With PBEsol on HSE06 geometries, we obtain for a pair made of a calcium atom occupying an aluminum lattice site and interstitial hydrogen in wurtzite aluminum nitride in P6₃mc (charge -1, spin 1/2, about Cs symmetry, nucleus: Al with 4 N at 1.85 to 1.94 Å and 1 H at 2.00 Å, 2.0 Å from the atom with the most spin, mean of 2 alike) (remark: this charge is never the stable one; the isotropic part lacks core polarization) a ²⁷Al isotropic hyperfine coupling constant of 0.23 MHz and a b(²⁷Al) = (A∥ − A_iso)/2 of 1.16 MHz.